Calculated properties

When the (001) facet of LaBiO4 (#15) (4.1 Å thick) is calculated with HSE06, the nearest-neighbor distance averaged over all atoms is 2.128 Å, the slab thickness between the outermost nuclei is 2.435 Å and the minimum nearest-neighbour distance is 2.064 Å.